bixbyite diindium trioxide, substitutional Zn impurity at the In site neighboring a substitutional Zr impurity at the In site, charge +1, spin 1/2, on the In site with 6 O at a mean 2.19 Å and the In site with 6 O at a mean 2.19 Å, about C1 symmetry, nucleus: In with 6 O at 2.12 to 2.26 Å, 2.26 Å from the atom with the most spin by HSE06 -> e²Qq/h of ¹¹⁵In 171 MHz, EFG asymmetry parameter η 0.54, Voronoi spin population of the atom -0.006 electrons, s-orbital spin population in the atom's PAW sphere -0.003 electrons, N_p↑ − N_p↓ in the atom's PAW sphere -0.005 electrons, d contribution to the site's PAW-sphere spin magnetisation -0.001 electrons
monoclinic InGaZnO₄ (indium gallium zinc oxide) (P2/m), Zn antisite on the Ga site neighboring a vacancy on the O sublattice, Ga and Zn ordered in rows, charge 0, spin 1/2, on the O site with 2 Ga and 2 Zn at a mean 1.99 Å, about Cs symmetry, nucleus: In with 6 O at 2.15 to 2.23 Å, 3.56 Å from the atom with the most spin, mean of 2 alike by DD-PBE0 on HSE06 geometries (remark: this charge is never the stable one) -> e²Qq/h of ¹¹⁵In 185 MHz, Voronoi spin population of the atom 0.003 electrons